Calculations on a C atom (in C4H10Ga; bonded to 2 H, C and Ga; one of 2 alike) of the adsorbed product of the step GaEt3 → GaEt2* + Et* on bare TiN(100) (coverage 0.86 per nm²) with PBEsol ΔSCF on r²SCAN+rVV10 geometries (remark: its lab check passed, but had no case like this; the product may have lower forms) yield a C 1s binding energy (referenced to the Fermi level, calibrated to one measured line) of 284.20 eV.
Calculations on the etch reaction GaF3(s) + H2(g) → GaHF2(g) + HF(g) of GaF3 (bulk) [R-3c] with HSE06-D3(BJ)//r²SCAN+rVV10 (remark: only r2SCAN+rVV10 has a lab check's verdict) yield an overall reaction energy, normalised to the number of atoms removed of 2.72 eV.
With ωB97X-D3(BJ), we obtain for the gas-phase formation of MoO(PH2)Cl3 and HCl from MoOCl4 and PH3 by protonolysis an activation entropy at 298 K and 1 bar relative to the separated reactants on the singlet surface of -152.1 J/(mol K) and a ZPE contribution to ΔH‡ relative to the separated reactants on the singlet surface of -0.2 kJ/mol.
Calculations on Cu diffusion via vacancies in Al1 Rh1 [Pm-3m, cubic] (occupying the Al lattice site, associated with a missing Al atom) with DFT-r2SCAN (remark: this method missed its lab check) yield a diffusion activation energy at constant vacancy concentration of 2.52 eV.